Within PBEsol, Nb₄WCN₄ (space group P6̄m2, no. 187) is found to have a bulk modulus B0 of 339 GPa. RhCu₅ (space group R32, no. 155) was studied in PBEsol, where its bulk modulus B0 equals 185 GPa.